Simulation summary

compound	space group	case	theory	remark	integrated spin density summed over all H sites [electrons]	integrated spin density summed over all Hf sites [electrons]	integrated spin density summed over all O sites [electrons]	integrated spin density summed over all Si sites [electrons]
HfO2	Pca21	H interstitial complexed with Si substituting for Hf, defect charge 0, electron spin 1/2, point symmetry ~C1	DFT-HSE06	this charge is never the stable one; the electron may be partly the host's own	0.22	0.03	0.36	0.39